The reaction Si-H* + Ru(EtCp)2 → Si-Ru(EtCp)* + EtCpH (Ru(EtCp)2 = bis(ethylcyclopentadienyl)ruthenium) on hydrogen-passivated Si0.5Ge0.5(100)-(2×1) surface with a single H on every dimer atom (1.22 nm² cell) was studied in r²SCAN+rVV10 (remark: one random arrangement of the alloy), where its product-state length of the newly formed Ru–Si bond equals 2.23 angstrom.